formula, system, functional, remark, common logarithm of an upper bound on the high-pressure-limit rate constant in s⁻¹ at 200 °C, common logarithm of an upper bound on the high-pressure-limit rate constant in s⁻¹ at 300 °C, common logarithm of an upper bound on the high-pressure-limit rate constant in s⁻¹ at 400 °C
gas-phase reaction [Zr(SMe)4]2 → 2 Zr(SMe)4, -, a collision-limit estimate on ωB97M(2)//PBE0-D3(BJ), not checked against measurements, 0.1, 3.7, 6.3
gas-phase reaction Bi(hmds)3 → Bi(hmds)2 + hmds, hmds: bis(trimethylsilyl)amido, a collision-limit estimate on ωB97M-V//PBE0-D3(BJ), not checked against measurements, -1.3, 3.1, 6.2
gas-phase reaction AlCl(OH)2 → AlCl(OH) + OH, -, a collision-limit estimate on ωB97M(2)//PBE0-D3(BJ), not checked against measurements, -40.6, -30.4, -23.3
the gas-phase reaction GaHEt2 → GaEt2 + H, -, a collision-limit estimate on CCSD(T)//PBE0-D3(BJ), not checked against measurements, -21.1, -14.5, -9.9
gas-phase reaction CuCl(vtms) → CuCl + SiMe3(vinyl), vtms: vinyltrimethylsilane, a collision-limit estimate on ωB97M-V//PBE0-D3(BJ), "not checked against measurements; unsure, as CCSD(T) disagrees", -0.3, 2.9, 5.1
gas-phase reaction TiMe(NMe2)3 → Ti(NMe2)3 + Me, -, a collision-limit estimate on ωB97M(2)//PBE0-D3(BJ), not checked against measurements, -12.8, -7.4, -3.7
gas-phase reaction GeH3(OtBu) → GeH2(OtBu) + H, -, a collision-limit estimate on ωB97M(2)//PBE0-D3(BJ), not checked against measurements, -21.5, -14.8, -10.1
gas-phase reaction SnH3(SiH3) → SnH2(SiH3) + H, -, a collision-limit estimate on ωB97M-V//PBE0-D3(BJ), not checked against measurements, -17.0, -11.0, -6.8